Calculated properties

- F-43m phase of AlP with Si-for-Al substitution at 6.25% of the Al positions (doping level 1.5×10²¹ cm⁻³), neutral dopants arranged periodically, fixed undoped r2SCAN cell, without spin-orbit interaction: HSE06 on r²SCAN geometries (remark: this method missed its lab check) calculated bandgap shift of the undoped host with the same number of added electrons and a uniform compensating background -0.074 eV, optical effective mass m*_opt of the dopant-free host with as many extra electrons and a uniform neutralizing background 0.433 m_0, unscreened Drude plasma energy with the dopants replaced by jellium at the same free-electron density 2.20 eV
- Ta-doped 2H-MoS2 (P63/mmc) with 3.12% of Mo sites substituted (5.8×10²⁰ cm⁻³), bulk layered structure, periodically repeated neutral impurities, r2SCAN+rVV10 lattice of the pure host, spin-orbit coupling not included: HSE06 on r²SCAN+rVV10 geometries (remark: this method missed its lab check) calculated Eg(charged) − Eg(neutral) for the undoped host with as many holes in jellium -0.048 eV, hole effective mass from the plasma frequency (undoped host in jellium, same p) 0.764 m_0, unscreened Drude plasma frequency of the pure host with equivalent jellium-compensated hole doping 1.02 eV
- F-43m phase of AlAs with Sn-for-Al substitution at 6.25% of the Al positions (doping level 1.4×10²¹ cm⁻³), neutral dopants arranged periodically, fixed undoped r2SCAN cell, without spin-orbit interaction: HSE06 on r²SCAN geometries (remark: this method missed its lab check) calculated bandgap shift of the undoped host with the same number of added electrons and a uniform compensating background -0.069 eV, optical effective mass m*_opt of the dopant-free host with as many extra electrons and a uniform neutralizing background 0.417 m_0, unscreened Drude plasma energy with the dopants replaced by jellium at the same free-electron density 2.13 eV
- P63mc ZnO containing 1.2×10²¹ cm⁻³ of P_Zn substitutional defects (2.78% of Zn sites), dopants neutral and periodically arranged, cell fixed at undoped r2SCAN, Wyckoff site symmetry m, no SOC: r2SCAN (remark: the same calculation in HSE06 missed its lab check; another form is close in energy, and other methods may prefer it) calculated bandgap shift of the undoped host with the same number of added electrons and a uniform compensating background -0.025 eV, upward shift of the absorption onset energy (pristine host, same electron density, uniform neutralising background) 1.335 eV, optical effective mass m*_opt of the dopant-free host with as many extra electrons and a uniform neutralizing background 0.469 m_0, unscreened Drude plasma energy with the dopants replaced by jellium at the same free-electron density 1.86 eV
- F-43m ZnSe host with nitrogen incorporated at 1.56% of the selenium lattice positions (3.4×10²⁰ cm⁻³), neutral dopants arranged periodically, fixed undoped r2SCAN cell, without spin-orbit interaction: r2SCAN (remark: the same calculation in HSE06 missed its lab check) calculated Eg(charged) − Eg(neutral) for the undoped host with as many holes in jellium 0.009 eV, upward shift of the absorption onset energy (pristine host, same hole density, uniform neutralising background) 0.195 eV, hole effective mass from the plasma frequency (undoped host in jellium, same p) 0.682 m_0, unscreened Drude plasma frequency of the pure host with equivalent jellium-compensated hole doping 0.833 eV
- Zn2SnO4 (P4122) with W on 12.5% of the Zn sites (3.1×10²¹ cm⁻³), periodic array of neutral dopants, site beside 6 O, at the undoped r2SCAN lattice, site symmetry 2, no spin-orbit coupling: TASK on r²SCAN geometries (remark: the same calculation in HSE06 missed its lab check) calculated bandgap shift of the undoped host with the same number of added electrons and a uniform compensating background -0.104 eV, upward shift of the absorption onset energy (pristine host, same electron density, uniform neutralising background) 1.738 eV, optical effective mass m*_opt of the dopant-free host with as many extra electrons and a uniform neutralizing background 0.605 m_0, unscreened Drude plasma energy with the dopants replaced by jellium at the same free-electron density 2.65 eV
- cubic SrTiO3 (Pm-3m) with F on 2.08% of the O sites (1.0×10²¹ cm⁻³), periodic array of neutral dopants, at the undoped r2SCAN lattice, no spin-orbit coupling: LAK on r²SCAN geometries (remark: the same calculation in HSE06 missed its lab check; forms that distort the whole host were lower) calculated bandgap shift of the undoped host with the same number of added electrons and a uniform compensating background 0.090 eV, optical effective mass m*_opt of the dopant-free host with as many extra electrons and a uniform neutralizing background 0.772 m_0, unscreened Drude plasma energy with the dopants replaced by jellium at the same free-electron density 1.37 eV
- BP (F-43m) with C on 6.25% of the B sites (2.7×10²¹ cm⁻³), periodic array of neutral dopants, at the undoped r2SCAN lattice, no spin-orbit coupling: LAK on r²SCAN geometries (remark: the same calculation in HSE06 missed its lab check) calculated bandgap shift of the undoped host with the same number of added electrons and a uniform compensating background -0.023 eV, optical effective mass m*_opt of the dopant-free host with as many extra electrons and a uniform neutralizing background 0.451 m_0, unscreened Drude plasma energy with the dopants replaced by jellium at the same free-electron density 2.86 eV
- Cl-substituted cubic SrTiO3 (Pm-3m) ([Cl] = 1.0×10²¹ cm⁻³, 2.08% of O sites), neutral dopants arranged periodically, fixed undoped r2SCAN cell, without spin-orbit interaction: r2SCAN (remark: the same calculation in HSE06 missed its lab check; forms that distort the whole host were lower) calculated bandgap shift of the undoped host with the same number of added electrons and a uniform compensating background 0.088 eV, optical effective mass m*_opt of the dopant-free host with as many extra electrons and a uniform neutralizing background 0.740 m_0, unscreened Drude plasma energy with the dopants replaced by jellium at the same free-electron density 1.40 eV
- carbon-doped GaAlAs2 (P-4m2) with [C_As] = 1.4×10²¹ cm⁻³ (6.25% of that sublattice), chemically ordered alloy, periodic neutral impurities, r2SCAN lattice of the undoped host, spin-orbit coupling neglected: HSE06 on r²SCAN geometries (remark: this method missed its lab check) calculated Eg(charged) − Eg(neutral) for the undoped host with as many holes in jellium -0.009 eV, upward shift of the absorption onset energy (pristine host, same hole density, uniform neutralising background) 0.376 eV, hole effective mass from the plasma frequency (undoped host in jellium, same p) 0.494 m_0, unscreened Drude plasma frequency of the pure host with equivalent jellium-compensated hole doping 1.95 eV
- I-doped 2H-MoTe2 (P63/mmc) with 2.08% of Te sites substituted (5.4×10²⁰ cm⁻³), bulk layered structure, periodically repeated neutral impurities, r2SCAN+rVV10 lattice of the pure host, spin-orbit coupling not included: LAK on r²SCAN+rVV10 geometries (remark: the same calculation in HSE06 missed its lab check) calculated bandgap shift of the undoped host with the same number of added electrons and a uniform compensating background 0.001 eV
- BAs (F-43m) with Te on 1.56% of the As sites (5.7×10²⁰ cm⁻³), periodic array of neutral dopants, at the undoped r2SCAN lattice, no spin-orbit coupling: r2SCAN (remark: the same calculation in HSE06 missed its lab check) calculated bandgap shift of the undoped host with the same number of added electrons and a uniform compensating background -0.005 eV, optical effective mass m*_opt of the dopant-free host with as many extra electrons and a uniform neutralizing background 0.330 m_0, unscreened Drude plasma energy with the dopants replaced by jellium at the same free-electron density 1.54 eV
- Re-doped 2H-MoSe2 (P63/mmc) with 4.17% of Mo sites substituted (6.7×10²⁰ cm⁻³), bulk layered structure, periodically repeated neutral impurities, r2SCAN+rVV10 lattice of the pure host, spin-orbit coupling not included: TASK on r²SCAN+rVV10 geometries (remark: the same calculation in HSE06 missed its lab check) calculated bandgap shift of the undoped host with the same number of added electrons and a uniform compensating background -0.007 eV
- Ge-doped ZnO (P63mc, 2.08% of Zn sites substituted, 8.8×10²⁰ cm⁻³), regular array of uncharged dopant atoms, r2SCAN-optimized cell of the undoped host, site point group 3m, spin-orbit effects omitted: r2SCAN (remark: the same calculation in HSE06 missed its lab check) calculated bandgap shift of the undoped host with the same number of added electrons and a uniform compensating background -0.037 eV, upward shift of the absorption onset energy (pristine host, same electron density, uniform neutralising background) 1.621 eV, optical effective mass m*_opt of the dopant-free host with as many extra electrons and a uniform neutralizing background 0.522 m_0, unscreened Drude plasma energy with the dopants replaced by jellium at the same free-electron density 2.16 eV
- GaAlAs2 (P-4m2) with Se on 3.12% of the As sites (6.8×10²⁰ cm⁻³), ordered alloy, periodic array of neutral dopants, at the undoped r2SCAN lattice, no spin-orbit coupling: LAK on r²SCAN geometries (remark: the same calculation in HSE06 missed its lab check) calculated bandgap shift of the undoped host with the same number of added electrons and a uniform compensating background -0.003 eV
- F-43m InSb host with mercury incorporated at 3.12% of the indium lattice positions (4.5×10²⁰ cm⁻³), ordered neutral dopants, r2SCAN+rVV10 lattice parameters of the pristine host, spin-orbit coupling neglected: r2SCAN (remark: the same calculation in HSE06 missed its lab check) calculated Eg(charged) − Eg(neutral) for the undoped host with as many holes in jellium 0.004 eV, upward shift of the absorption onset energy (pristine host, same hole density, uniform neutralising background) 0.407 eV, hole effective mass from the plasma frequency (undoped host in jellium, same p) 0.377 m_0, unscreened Drude plasma frequency of the pure host with equivalent jellium-compensated hole doping 1.28 eV